Simulation summary

We ran PET-OMat-S (machine-learned potential) on a neutral Ni_Ga center in LaNi3GaB (P-31m) (36-atom cell, from the pure elements) and found that its ΔEf is 0.4 eV.

We ran PET-OMat-S (machine-learned potential) on the ordered K1.5Na1.5Bi(11-20) surface (P3m1) (14.1 Å film) and found that its surface energy σ is 0.2 J m-2.